Crystal  Symmetry  System  Functional  Calculated band-gap energy [eV]
Li2TlGaTe4  I-4, #82  -1% uniaxial strain parallel to [001]  mBJ  1.41